First-principles data

We ran HSE06 hybrid DFT on Ta on Al's site in α-Al2O3 (space group R-3c) (charge -1, spin 3/2, about C3 symmetry, nucleus: Al with 6 O at 1.87 to 1.99 Å, 2.69 Å from the atom with the most spin) (remark: the isotropic part lacks core polarization) and found that its isotropic ²⁷Al hyperfine coupling a is -2.78 MHz and its axial ²⁷Al hyperfine coupling b (A∥ = a + 2b) is 1.12 MHz.
When a B-for-Al substitution complexed with a B-for-Al substitution (B$_{\mathrm{Al}}$–B$_{\mathrm{Al}}$) in wurtzite AlN (charge -1, spin 1/2, about C1 symmetry, nucleus: Al with 4 N at 1.89 to 1.94 Å, 2.47 Å from the atom with the most spin) is calculated with DD-PBE0 on HSE06 geometries (remark: this charge is never the stable one; the isotropic part lacks core polarization), the isotropic ²⁷Al hyperfine coupling a is -9.70 MHz and the axial ²⁷Al hyperfine coupling b (A∥ = a + 2b) is 6.40 MHz.